Simulation summary

r²SCAN+rVV10 with HSE06 band edges run on BiTi8O7(010)/SrNb2O6(011) (remark: this method failed a lab check: a barrier's change between two metals on one substrate) finished: n-SBH = 0.644 eV, p-SBH = 3.87 eV
r²SCAN+rVV10 with HSE06 band edges run on PrBr3(10-11) on CaMg2N2(0001), fit 2 (remark: 4f levels left out) finished: valence band offset of PrBr3 with respect to CaMg2N2 = -3.65 eV, conduction band offset of PrBr3 with respect to CaMg2N2 = -2.64 eV
r²SCAN+rVV10 run on KTbS2(10-14)/GaAs(110) junction finished: work of interfacial separation = 0.535 J m⁻², shortest nearest-neighbor distance across the interface = 2.43 angstrom, interface dipole barrier = -1.35 eV
r²SCAN+rVV10 with HSE06 band edges run on Hf(0001)/BeO(0001)A (remark: this method failed a lab check: a barrier's change between two metals on one substrate) finished: n-SBH = 4.27 eV, p-SBH = 5.33 eV